First-principles data

crystal	case	functional	remark	result
Al substituting for Co at the coincidence interface of Si-terminated CoSi2(111) with two sheets of graphene	one solute atom per 1.10 nm², matched at 3:7 surface cells, rotated by 10.9°, graphene strained by 0.1% and 0.1%	rev-vdW-DF2	the same calculation in r2SCAN missed its lab check; an idealized interface, with no sites tried inside the graphene	Rice-Wang change in cleavage work per impurity atom (negative when embrittling), impurity left on the CoSi2 side of the cleaved interface 0.00 eV
Ta substituting for Rh at the Σ3 (112)[1-10] symmetric tilt grain boundary in CsCl-type RhAl	one solute atom per 0.87 nm²	r2SCAN	not checked against measurements	Rice-Wang strengthening energy per solute atom (positive = strengthening, negative = embrittling), solute left at its as-cleaved site 0.69 eV; change in work of separation per area, solute retained at the site exposed by cleavage 0.13 J/m^2; solute segregation energy to the free surface of RhAl, substitutional bulk reference, no migration to another surface site after cleavage (negative favours segregation) -0.50 eV
tin atom replacing nickel at the Σ3 [1-10](112) symmetric tilt grain boundary in NiAl of CsCl type	1 solute atom per 0.80 nm²	r2SCAN	not checked against measurements	Rice-Wang ΔW_sep per solute, most favorable free-surface site on either side of the fracture (< 0 embrittling) -3.76 eV; change in ideal work of separation per area, solute in its most stable free-surface site on either side -0.75 J/m^2; surface segregation energy from a substitutional site in bulk NiAl, solute at its most stable site on either fracture surface (negative if bound) -4.52 eV
Zn solute at the Σ5(210)[001] STGB in fcc Ir	1 solute atom per 0.83 nm²	RPBE	only its sign in r2SCAN was checked against measurements; the fracture surfaces are metastable	Rice-Wang ΔW_sep per solute, most favorable free-surface site on either side of the fracture (< 0 embrittling) -1.18 eV
S substituting for Al at the coincidence interface of Al-terminated θ-CuAl2(001) with two sheets of graphene	a single solute atom per 1.08 nm², 3:20 in-plane cell ratio, misoriented by 15°, graphene strained 3.5%/-0.4%	rev-vdW-DF2	the same calculation in r2SCAN missed its lab check; an idealized interface, with no sites tried inside the graphene	Rice-Wang change in cleavage work per impurity atom (negative when embrittling), impurity left on the CuAl2 side of the cleaved interface -0.47 eV
Cu substituting for Ru at the RuAl(110)/N-terminated TiN(111) coincidence interface	one solute atom per 1.64 nm², with TiN strained 1.7% and -1.2% to fit a 13:21 surface-cell match at 11.3° rotation	RPBE	the same calculation in r2SCAN missed its lab check; an idealized interface, with no sites tried inside the TiN	Rice-Wang change in cleavage work per impurity atom (negative when embrittling), impurity left on the TiN side of the cleaved interface 0.86 eV
W at the coincidence interface of Mo(110) with bcc Ta(110)	one solute atom per 0.63 nm², matched at 9:8 surface cells, rotated by 19.5°, Ta strained by 1.1% and 1.1%	PBEsol	the same calculation in r2SCAN missed its lab check; an idealized interface, with no sites tried inside the Ta; an atom of the conductor has entered the other material	Rice-Wang embrittlement energy per solute atom, signed negative for embrittlers and positive for cohesion enhancers, solute ending up on the Ta fracture surface 2.03 eV
interstitial N at the IrAl(110)/Ta-terminated WC-type TaN(0001) interface	one solute atom per 1.14 nm², with TaN strained -0.4% and -4.2% to fit a 9:16 surface-cell match at 5.9° rotation	PBEsol	the same calculation in r2SCAN missed its lab check; an idealized interface, with no sites tried inside the TaN; the conductor would break within itself first	Rice-Wang change in cleavage work per impurity atom (negative when embrittling), impurity left on the IrAl side of the cleaved interface 0.91 eV
B in place of Si at the Σ = 5 (210) symmetric tilt grain boundary (tilt axis [001]) in fluorite NiSi2	1 solute atom per 1.30 nm²	PBEsol	not checked against measurements; the fracture surfaces are metastable; the cut leaves faces that lie above the crystal's plain ones	Rice-Wang ΔW_sep per solute, most favorable free-surface site on either side of the fracture (< 0 embrittling) 0.14 eV
(10-12) twin boundary of WC-structure TaN doped with Cu on an interstitial site	1 solute atom per 0.69 nm²	RPBE	not checked against measurements	Rice-Wang ΔW_sep per solute, most favorable free-surface site on either side of the fracture (< 0 embrittling) -2.75 eV
H at the Σ7 symmetric tilt GB with (321) boundary plane and [-111] rotation axis in fcc Cu	1 solute atom per 0.96 nm²	PBEsol	only its sign in r2SCAN was checked against measurements	Rice-Wang strengthening energy per solute atom (positive = strengthening, negative = embrittling), solute left at its as-cleaved site -0.50 eV
interstitial C at the (111) twin boundary in MnP-type NiSi	one solute atom per 1.14 nm²	PBEsol	not checked against measurements; the cut leaves faces that lie above the crystal's plain ones	Rice-Wang strengthening energy per solute atom (positive = strengthening, negative = embrittling), solute left at its as-cleaved site 0.86 eV
S substituting for Cu at the coincidence interface of Al-terminated θ-CuAl2(001) with TiN(001)	one solute atom per 0.72 nm², matched at 1:4 surface cells, rotated by 0°, TiN strained by 0.3% and 0.3%	RPBE	the same calculation in r2SCAN missed its lab check; an idealized interface, with no sites tried inside the TiN	Rice-Wang change in cleavage work per impurity atom (negative when embrittling), impurity left on the TiN side of the cleaved interface -0.15 eV
Ag at the Cu(111)/Ta2N(0001) coincidence interface (trigonal Ta2N, Ta-terminated)	one solute atom per 0.72 nm², with Ta2N strained -1.2% and -1.2% to fit a 13:9 surface-cell match at 13.9° rotation	RPBE	the same calculation in r2SCAN missed its lab check; an idealized interface, with no sites tried inside the Ta2N; the conductor would break within itself first	Rice-Wang change in cleavage work per impurity atom (negative when embrittling), impurity left on the Ta2N side of the cleaved interface -0.67 eV
P segregated to the coincidence interface between Ru(0001) and Si-terminated 3C-SiC(111)	one solute atom per 0.76 nm², with SiC strained 1.4% and 1.4% to fit a 4:3 surface-cell match at 30° rotation	r2SCAN	this method missed its lab check; an idealized interface, with no sites tried inside the SiC; includes a transfer of charge that parted faces wouldn't have	Rice-Wang change in cleavage work per impurity atom (negative when embrittling), impurity left on the SiC side of the cleaved interface -1.34 eV; solute-induced change in the work of separation per unit area, with the solute left on the SiC fracture surface -0.28 J/m^2
B solute at the CSL-matched Mo(110)‖Ru(0001) interface	areal solute density 1/1.05 nm⁻², commensurate 15:16 surface cells, θ = 24.7°, ε(Ru) = 3%, 0.9%	RPBE	the same calculation in r2SCAN missed its lab check; an idealized interface, with no sites tried inside the Ru	Rice-Wang embrittlement energy per solute atom, signed negative for embrittlers and positive for cohesion enhancers, solute ending up on the Mo fracture surface 0.25 eV
Ag at the coincidence interface of Cu(111) with β-Si3N4(0001)	one solute atom per 0.50 nm², matched at 9:1 surface cells, rotated by 0°, Si3N4 strained by -0.3% and -0.3%	RPBE	the same calculation in r2SCAN missed its lab check; an idealized interface, with no sites tried inside the Si3N4; the conductor would break within itself first; the fracture surfaces are metastable; includes a transfer of charge that parted faces wouldn't have	Rice-Wang change in cleavage work per impurity atom (negative when embrittling), impurity left on the Si3N4 side of the cleaved interface 0.37 eV
rhenium at the Σ3 (110) twist boundary in body-centered cubic molybdenum	1 solute atom per 0.84 nm²	RPBE	only its sign in r2SCAN was checked against measurements	Rice-Wang strengthening energy per solute atom (positive = strengthening, negative = embrittling), solute left at its as-cleaved site 0.13 eV
B segregated to the (21-31) twin boundary of hcp Ru	1 solute atom per 0.93 nm²	PBEsol	only its sign in r2SCAN was checked against measurements	Rice-Wang strengthening energy per solute atom (positive = strengthening, negative = embrittling), solute left at its as-cleaved site 0.58 eV
interstitial C at the coincidence interface of tetragonal WSi2(110) with Ta-terminated WC-type TaN(0001)	one solute atom per 0.71 nm², matched at 4:9 surface cells, rotated by 0.2°, TaN strained by 3.1% and 2.3%	PBEsol	the same calculation in r2SCAN missed its lab check; an idealized interface, with no sites tried inside the TaN; the conductor would break within itself first	Rice-Wang change in cleavage work per impurity atom (negative when embrittling), impurity left on the TaN side of the cleaved interface -0.63 eV
Mg solute at the Σ5(210)[001] STGB in fcc Rh	1 solute atom per 0.81 nm²	RPBE	only its sign in r2SCAN was checked against measurements	Rice-Wang ΔW_sep per solute, most favorable free-surface site on either side of the fracture (< 0 embrittling) -0.51 eV
chlorine atom replacing aluminum at the Σ3 [1-10](111) symmetric tilt grain boundary in IrAl of CsCl type	1 solute atom per 0.62 nm²	r2SCAN	not checked against measurements; the fracture surfaces are metastable	Rice-Wang ΔW_sep per solute, most favorable free-surface site on either side of the fracture (< 0 embrittling) -3.64 eV; change in ideal work of separation per area, solute in its most stable free-surface site on either side -0.94 J/m^2; surface segregation energy from a substitutional site in bulk IrAl, solute at its most stable site on either fracture surface (negative if bound) -5.77 eV
CuAl2 (θ phase) (211) twin boundary with Mg on Cu sites	1 solute atom per 0.74 nm²	RPBE	not checked against measurements; a lower, rearranged form isn't counted	Rice-Wang ΔW_sep per solute, most favorable free-surface site on either side of the fracture (< 0 embrittling) -0.62 eV
interfacial Al in the Mo(110)/Ti-TiN(111) coincidence interface (Ti-terminated TiN)	one solute atom per 0.98 nm², with TiN strained 0.2% and -2.7% to fit a 14:13 surface-cell match at 0.8° rotation	RPBE	the same calculation in r2SCAN missed its lab check; an idealized interface, with no sites tried inside the TiN	Rice-Wang embrittlement energy per solute atom, signed negative for embrittlers and positive for cohesion enhancers, solute ending up on the Mo fracture surface -0.59 eV
carbon at the coincidence-lattice interface between Ru(0001) and the N-terminated (0001) face of WC-type TaN	one solute atom per 1.01 nm², with TaN strained 2.2% and 2.2% to fit a 16:13 surface-cell match at 13.9° rotation	PBEsol	the same calculation in r2SCAN missed its lab check; an idealized interface, with no sites tried inside the TaN; the fracture surfaces are metastable	Rice-Wang change in cleavage work per impurity atom (negative when embrittling), impurity left on the TaN side of the cleaved interface 0.16 eV
S substituting for Al at the metastable form of the coincidence interface of IrAl(110) with O-terminated α-quartz SiO2(0001)	one solute atom per 1.27 nm², with SiO2 strained 1.4% and -0.6% to fit a 10:6 surface-cell match at 0° rotation	PBEsol	the same calculation in r2SCAN missed its lab check; an idealized interface, with no sites tried inside the SiO2; the partner has distorted; the clean interface may be only metastable; the conductor would break within itself first; the fracture surfaces are metastable; the bare oxygen-rich face may have a lower form	Rice-Wang change in cleavage work per impurity atom (negative when embrittling), impurity left on the IrAl side of the cleaved interface -2.79 eV
Cu at the coincidence interface of Rh(111) with Ta-terminated WC-type TaN(0001)	one solute atom per 1.00 nm², matched at 16:13 surface cells, rotated by 13.9°, TaN strained by 1.5% and 1.5%	r2SCAN	this method missed its lab check; an idealized interface, with no sites tried inside the TaN; the host has moments that may be an artifact; the conductor would break within itself first	Rice-Wang change in cleavage work per impurity atom (negative when embrittling), impurity left on the TaN side of the cleaved interface -0.25 eV; solute-induced change in the work of separation per unit area, with the solute left on the TaN fracture surface -0.04 J/m^2
boron at the coincidence-lattice interface of molybdenum (110) with the nitrogen-terminated (0001) face of WC-type TaN	one solute atom per 1.05 nm², with TaN strained 1.4% and -0.7% to fit a 15:14 surface-cell match at 0.4° rotation	PBEsol	the same calculation in r2SCAN missed its lab check; an idealized interface, with no sites tried inside the TaN; the fracture surfaces are metastable	Rice-Wang change in cleavage work per impurity atom (negative when embrittling), impurity left on the TaN side of the cleaved interface -1.53 eV
nitrogen at the coincidence-lattice interface of iridium (111) with the tantalum-terminated (0001) face of WC-type TaN	one solute atom per 1.02 nm², with TaN strained 2.7% and 2.7% to fit a 16:13 surface-cell match at 13.9° rotation	r2SCAN	this method missed its lab check; an idealized interface, with no sites tried inside the TaN; the host has moments that may be an artifact; the conductor would break within itself first	Rice-Wang change in cleavage work per impurity atom (negative when embrittling), impurity left on the TaN side of the cleaved interface -2.79 eV; solute-induced change in the work of separation per unit area, with the solute left on the TaN fracture surface -0.44 J/m^2
tin at the coherent interface between copper (111) and bilayer hexagonal BN	one solute atom per 0.66 nm², with BN strained 0.7% and 0.7% to fit a 1:1 surface-cell match at 0° rotation	rev-vdW-DF2	the same calculation in r2SCAN missed its lab check; an idealized interface, with no sites tried inside the BN	Rice-Wang embrittlement energy per solute atom, signed negative for embrittlers and positive for cohesion enhancers, solute ending up on the Cu fracture surface -0.33 eV
Sn at the Mo(110)/β-Si3N4(0001) coincidence interface	one solute atom per 1.05 nm², with Si3N4 strained 3.6% and 1.5% to fit a 15:2 surface-cell match at 19.5° rotation	r2SCAN	this method missed its lab check; an idealized interface, with no sites tried inside the Si3N4; the fracture surfaces are metastable; includes a transfer of charge that parted faces wouldn't have	Rice-Wang change in cleavage work per impurity atom (negative when embrittling), impurity left on the Si3N4 side of the cleaved interface -0.28 eV; solute-induced change in the work of separation per unit area, with the solute left on the Si3N4 fracture surface -0.04 J/m^2
S substituting for Ti at the metastable form of the coincidence interface of C54 TiSi2(001) with N-terminated TiN(111)	interfacial area of 1.38 nm² per solute, 7:19 surface-cell matching, rotated 4.2°, strains of -3.1% and -3.6% applied to TiN, a the shortest and c the longest lattice axis	r2SCAN	this method missed its lab check; an idealized interface, with no sites tried inside the TiN; the clean interface may be only metastable; the fracture surfaces are metastable; the conductor would break within itself first	Rice-Wang change in cleavage work per impurity atom (negative when embrittling), impurity left on the TiSi2 side of the cleaved interface -5.14 eV; solute-induced change in the work of separation per unit area, with the solute left on the TiSi2 fracture surface -0.60 J/m^2